Calculated properties

crystal; space group; system; functional; work function Φ [eV]
VCr2C2; Cmcm; (130)-oriented surface; DFT-r2SCAN; 4.4
Fe2Ir3; R-3m; (0001)-oriented surface; DFT-r2SCAN; 5.3
α-tungsten monoboride; I4_1/amd; (001)-oriented surface; DFT-PBEsol; 4.7
Co2CuGe2; Pmma; (011)-oriented surface; DFT-r2SCAN; 4.8
Ti5NbC3; C2/m; (001)-oriented surface; DFT-r2SCAN; 4.4
CaTi2O4; Cmcm; (110)-oriented surface; DFT-PBEsol; 2.3
PtCd2In; P6_3/mmc; (20-21)-oriented surface; RPBE; 3.8
Mn3Ga4; C2/m; (11-3)-oriented surface; DFT-r2SCAN; 4.5
Hf5Sn3; P6_3/mcm; (0001)-oriented surface; DFT-r2SCAN; 3.4
A15 V3Ir; -; (310)-oriented surface; r2SCAN+rVV10; 4.4
Ti6O2N; P-31m; (11-21)-oriented surface; DFT-r2SCAN; 4.0
La6CoPb2; Fm-3m; (331) surface, no spin; DFT-r2SCAN; 2.4
La3AgSn3; Cmcm; (021)-oriented surface; DFT-r2SCAN; 2.6
Sc2Co5GaB2; P4/mbm; (100)-oriented surface, without spin polarization; DFT-PBEsol; 4.0
Ti4TaGe3; I4/mcm; (411)-oriented surface; DFT-r2SCAN; 4.0
GdAl4; Imma; (112)-oriented surface; DFT-r2SCAN; 4.1
Ti3Ru; Immm; (112)-oriented surface; DFT-r2SCAN; 4.4
Pd3Ge2; Cmcm; (130)-oriented surface; RPBE; 4.5
In3VO6; Ia-3; (111) surface; DFT-r2SCAN; 4.3
HfNb3C4; R-3m; (01-18)-oriented surface; DFT-r2SCAN; 3.5
Zr6CN2; P-31m; (2-1-12)-oriented surface; DFT-r2SCAN; 3.1
HfZrCuSi4; Cmcm; (111)-oriented surface; DFT-r2SCAN; 4.3
Ta8B11; Cmcm; (131)-oriented surface; DFT-r2SCAN; 4.4
Hf3Co; Cmcm; (021)-oriented surface; DFT-r2SCAN; 3.3